Calculated properties

1. clean (111) facet of Cu, reaction [C5H7O2]* + Ru(PhEt)(Et-chd) → [C5H7O2]Ru(PhEt)* + Et-chd (Ru(PhEt)(Et-chd) = (1-ethyl-1,4-cyclohexadiene)(ethylbenzene)ruthenium) at a full inhibitor layer of acetylacetone (enol) (bound by Hacac → C5H7O2* + ½ H2; 2.7 per nm²), 1.48 nm² of surface per supercell: rev-vdW-DF2//r²SCAN+rVV10 (remark: not checked against measurements; from a constrained structure, not a true saddle; the true top may be higher) transition-state energy (relative to the separated reactants) 1.22 eV, activation barrier (from the adsorbed state) 1.87 eV
2. clean (110) facet of W, reaction Mo(cht)(CO)3 → C10H7MoO3* + H* (by C-H scission; Mo(cht)(CO)3 = tricarbonyl(cycloheptatriene)molybdenum) at a full inhibitor layer of butanethiol (bound by BuSH → C4H9S* + ½ H2; 6.1 per nm²), surface cell area 1.48 nm², p = 10 Pa: transition-state theory on optB88-vdW//r²SCAN+rVV10 (remark: not checked against measurements; from a constrained structure, not a true saddle; the inhibitors move aside, over an unknown barrier; with estimated vibrations) log10 of the reaction probability per collision (250 °C) -76.4